First-principles data

AlBAs$_{2}$ (space group P$\bar{4}$m2, No. 115) by PBEsol on HSE06 bands+SOC (remark: doubtful) → hole mobility at 300 K (along c) 758.5 cm²/(V s), hole mobility at 300 K (across the stress, on average) 816.4 cm²/(V s)
wurtzite aluminum phosphide (space group P6$_{3}$mc, No. 186) by PBEsol on HSE06 bands+SOC → hole mobility at 300 K (along c) 78.07 cm²/(V s)